DFT results

## Mn₆IrCo (space group P6̄m2), neutral Mn monovacancy (V_Mn) (site 2 of 2), calculated in a cell of 24 atoms
r2SCAN results
density of states within about 0.4 eV of the Fermi energy: 1.145 states/eV per atom

## MoRu₃Si₂ (space group P4/mmm), Mn substituting for Ru (Mn_Ru) (13-fold site), site fraction 1/12
PBEsol results
density of states within about 0.4 eV of the Fermi energy: 0.521 states/eV per atom